Simulation summary

DFT (LDA) run on PSe2 [R-3m] (remark: doubtful: it includes the strain energy of another functional's geometry) finished: formation energy = -0.04 eV/atom
DFT (LDA) run on NiAgSn6 [P-3] (remark: doubtful: it includes the strain energy of another functional's geometry) finished: formation energy = 0.11 eV/atom
DFT-r2SCAN run on Zr2FeN [P63/mmc, No. 194] (remark: doubtful) finished: formation energy = -0.80 eV/atom
DFT-PBEsol run on ZnHfO3 [R-3c, No. 167] finished: formation energy = -2.72 eV/atom
HSE06+D3(BJ) run on HgSbAs [P3m1] (remark: doubtful: it includes the strain energy of another functional's geometry) finished: formation energy = 0.08 eV/atom
AM05 run on Rh3IrAl4 [P4/mmm, No. 123] finished: formation energy = -1.05 eV/atom
DFT-PBEsol run on Cu2ZnGeS4 [Ama2, No. 40] finished: formation energy = -0.48 eV/atom
MS1 run on LaLu2Ni4Zn2 [C2/m, No. 12] (remark: doubtful: it includes the strain energy of another functional's geometry) finished: formation energy = -0.42 eV/atom
DFT-r2SCAN run on RbKZrCl6 [I-4] finished: formation energy = -2.27 eV/atom
DFT-HSE06 run on Be2Si [Fm-3m, No. 225] finished: formation energy = 0.25 eV/atom
DFT-HSE06 run on Fe2PtCoNi4 [P4/mmm, No. 123] (remark: doubtful: it includes the strain energy of another functional's geometry) finished: formation energy = -0.28 eV/atom
DFT-PBEsol run on MnAg2Ga [P4/mmm, No. 123] finished: formation energy = 0.07 eV/atom